Computed values

| crystal | symmetry | functional | result |
|---|---|---|---|
| Ti4CrWN6 | C2/m | PET-OMat-S (machine-learned potential) | elastic Debye temperature θD 618.2 K |
| orthorhombic W₃Ge₂Si₄ | Fmm2 | PET-OMat-S (machine-learned potential) | bulk modulus B 198 GPa |